Compound & Space group & Method & Remark & k (589 nm) \\
\hline
orthorhombic MoW$_{2}$Al$_{6}$ & C222 & DFT (r2SCAN) & doubtful: two programs disagree under PBEsol & 2.645 \\